DFT results

crystal & symmetry & system & functional & remark & result \\
\hline
SnBe$_2$GeP$_4$ & I-4, #82 & V$_\text{Ge}$, in the growth that favours it most & r²SCAN with HSE06 band edges & further charges may be stable & defect formation energy at the valence band maximum (q = +2) 1.69 eV; defect formation energy at the valence band maximum (q = +1) 1.59 eV; defect formation energy at the valence band maximum (q = 0) 1.84 eV; defect formation energy at the valence band maximum (q = -3) 7.60 eV \\
CdMgTe$_2$ & Cm, #8 & (30-1) facet, top layer CdMgTe2, then CdMgTe2 & r²SCAN+rVV10 & - & average surface energy 0.42 J m⁻²; tensile surface stress averaged over both faces and all in-plane directions 0.3 N/m \\
ZrBa$_4$O$_6$ & R-3c, #167 & (01-12) facet, top layer O, then Ba, from the bulk band edges & HSE & - & ionization potential 5.24 eV \\
Ba3Sb2S7 & C2/c & N on S's site, site 8f at 0.05 0.25 0.18 & r²SCAN+rVV10 with HSE06 band edges & - & ZPL position for hole capture by a center of charge -1 1.86 eV; E$_{rel}$ (h⁺ capture at q = -1) 0.66 eV; emission peak energy for radiative hole capture in charge state -1 1.20 eV; PL FWHM (300 K, hole capture, initial charge -1) 0.46 eV \\
Cr$_4$BiRbO$_{14}$ & P2$_1$/c, #14 & N$_\text{O}$, site 4e at 0.31 0.1 0.8 & HSE & further charges may be stable & acceptor level (0/−) above E$_v$ 2.16 eV; acceptor level (0/−) below E$_c$ 1.27 eV \\
BaSn2O2(OH)2 & P21/m & (001) surface, ending in Sn over Sn and H, from the bulk band edges & r²SCAN+rVV10 & - & electron affinity 3.18 eV \\
MgO & Fm-3m & Li on Mg's site next to Na on Mg's site & HSE & - & acceptor level (0/−) above E$_v$ 0.60 eV; acceptor level (0/−) below E$_c$ 5.94 eV; double acceptor level (−/2−) above E$_v$ 1.04 eV; double acceptor level (−/2−) below E$_c$ 5.50 eV \\
ZnSiAsP & I2$_1$2$_1$2$_1$, #24 & Nb$_\text{Si}$ & DD-RSH-CAM & - & donor level (+/0) above E$_v$ 0.52 eV; donor level (+/0) below E$_c$ 1.33 eV; acceptor level (0/−) above E$_v$ 1.36 eV; acceptor level (0/−) below E$_c$ 0.49 eV \\
CuPt-ordered In$_2$AsP & R3m, #160 & P$_\text{In}$, site 3a at 0 0 0, in the growth that favours it most & r²SCAN+rVV10 with HSE06 band edges & - & defect formation energy at the valence band maximum (q = +2) 0.51 eV; defect formation energy at the valence band maximum (q = +1) 1.24 eV; defect formation energy at the valence band maximum (q = 0) 2.02 eV; defect formation energy at the valence band maximum (q = -1) 3.52 eV \\
Ga$_2$Y$_4$O$_9$ & P2$_1$/c, #14 & Y$_\text{Ga}$, site 4e at 0.09 0.67 0.39 & DD-RSH-CAM & - & transition level (0/2−) above E$_v$ 5.86 eV; transition level (0/2−) below E$_c$ 1.03 eV \\
Pd$_2$ErSi & Pnma, #62 & V$_\text{Pd}$[0], Pd-rich & r²SCAN & - & energy of formation 2.19 eV \\
ScBiTe$_3$ & R3m, #160 & Mg$_\text{Sc}$ & HSE & - & acceptor level (0/−) above E$_v$ 0.00 eV; acceptor level (0/−) below E$_c$ 1.29 eV \\
Cs3HgCl5 & Pnma & (001) surface, ending in Cl over Cl and 2 Cs & r²SCAN+rVV10 & - & surface energy σ 0.26 J m⁻² \\
Hf$_4$ScN$_5$ & R-3m, #166 & - & r²SCAN & - & formation energy per atom -1.97 eV atom⁻¹ \\
C$_{16}$H$_{12}$N$_2$O$_8$ & P-1, #2 & V$_\text{N}$, site 2i at 0.23 0.19 0.63 & HSE & - & acceptor level (0/−) above E$_v$ 3.16 eV; acceptor level (0/−) below E$_c$ 0.08 eV \\
rhombohedral TaLiO$_3$ & - & diffusion of interstitial germanium, +4 charge state & HSE & - & 3D migration barrier 2.94 eV \\
Ru$_2$MgO$_8$ & P1, #1 & (001) facet, top layer O, then O and Ru, from the bulk band edges & HSE & - & electron affinity 5.85 eV \\
Fe$_6$ScGe$_6$ & P6/mmm, #191 & (10-11) facet, top layer 2 Ge, then 3 Fe & r²SCAN & - & sphere-integrated magnetic moment of the topmost iron atoms 2.81 μB \\
Ta$_2$MgS$_4$ & Imm2, #44 & (010) facet, top layer a half-occupied layer of Mg, then 2 S, from the bulk band edges & r²SCAN & - & electron affinity 3.65 eV \\
CuRh$_4$Sc$_3$ & R-3m, #166 & (11-20) facet, top layer CuRh4Sc3, then CuRh4Sc3 & r²SCAN & - & vertical relaxation of surface scandium (negative towards the centre of the slab) 0.04 Å; vertical relaxation of surface rhodium (negative towards the centre of the slab) -0.13 Å; vertical relaxation of surface copper (negative towards the centre of the slab) -0.09 Å \\
CuBaTe$_2$O$_7$ & Ama2, #40 & - & r²SCAN & - & calculated band-gap energy 1.68 eV \\
Ga$_4$AsP$_3$ & P-43m, #215 & Eu$_\text{Ga}$, in the growth that favours it most & r²SCAN with HSE06 band edges & - & defect formation energy at the valence band maximum (q = +2) 3.67 eV; defect formation energy at the valence band maximum (q = +1) 3.09 eV; defect formation energy at the valence band maximum (q = 0) 2.85 eV; defect formation energy at the valence band maximum (q = -1) 3.78 eV \\
Zn$_4$MgY$_3$ & R-3m, #166 & (10-11) facet, top layer a half-occupied layer of Mg, then Zn & r²SCAN & - & surface energy σ 1.32 J m⁻² \\
MgCdO2 & R-3m & Cl on O's site, in the growth that favours it most & r²SCAN with HSE06 band edges & - & defect formation enthalpy with the Fermi energy at midgap 1.33 eV \\
Zn$_2$Ge$_2$AsP$_3$ & C2, #5 & O$_\text{As}$ & r²SCAN with HSE06 band edges & further charges may be stable & zero-phonon line energy E$_{ZPL}$ for capture of an electron by the defect with charge +1 1.02 eV; lattice relaxation energy for electron capture by the +1 charge state 0.66 eV; mean phonon energy E$_{ph}$ for capture of an electron by the +1 charge state 13 meV; lower bound on the electron–phonon coupling strength (Huang–Rhys S) for electron capture at defect charge +1 52.0; classical energy barrier to non-radiative electron capture by the defect in charge state +1 0.05 eV \\
Ga$_5$Ba$_6$O & R-3c, #167 & (10-14) facet, top layer a half-occupied layer of Ba, then Ba and 2 Ga & r²SCAN & - & electron work function 2.37 eV \\
Ru5Pt & P-62m & (10-11) surface, ending in Ru over Ru, Ru, Ru and Pt & r²SCAN & - & electron work function 4.48 eV \\
CuAu-ordered AlInAs$_2$ & P-4m2, #115 & Si$_\text{Al}$ & r²SCAN+rVV10 with HSE06 band edges & - & donor level (+/0) above E$_v$ 1.52 eV; donor level (+/0) below E$_c$ 0.01 eV \\
KH$_2$PO$_2$ & C2/c, #15 & (010) facet, top layer 2 H, then K & r²SCAN & - & vertical relaxation of surface hydrogen (negative towards the centre of the slab) 0.07 Å \\
AgB$_3$O$_5$ & Pna2$_1$, #33 & (010) facet, top layer BO, then O, from the bulk band edges & r²SCAN & - & electron affinity 3.95 eV \\
Al$_3$Ba$_3$As$_5$ & R-3c, #167 & Co$_\text{Al}$, site 18e at 0.27 0 0.25 & r²SCAN+rVV10 with HSE06 band edges & - & acceptor level (0/−) above E$_v$ 0.51 eV; acceptor level (0/−) below E$_c$ 1.44 eV; double acceptor level (−/2−) above E$_v$ 1.31 eV; double acceptor level (−/2−) below E$_c$ 0.63 eV \\
α-Si$_3$N$_4$ & - & Zn$_\text{Si}$, site 6c at 0.09 0.83 0.29 & r²SCAN with HSE06 band edges & further charges may be stable & zero-phonon line energy E$_{ZPL}$ for capture of an electron by the defect with charge -1 4.17 eV; lattice relaxation energy for electron capture by the -1 charge state 0.77 eV; mean phonon energy E$_{ph}$ for capture of an electron by the -1 charge state 96 meV; lower bound on the electron–phonon coupling strength (Huang–Rhys S) for electron capture at defect charge -1 8.0; classical energy barrier to non-radiative electron capture by the defect in charge state -1 3.76 eV; photoluminescence peak energy for radiative recombination of a conduction-band electron with the defect in charge state -1 3.40 eV \\